1. otherwise H-terminated Si(110), reaction F* + H* → HF(g) (recombinative desorption) at two bonded surface atoms (Si-F and Si-H), 1.25 nm² supercell: r²SCAN+rVV10 zero-point correction to the activation barrier -0.07 eV, zero-point energy correction to the reaction energy to the separated products -0.04 eV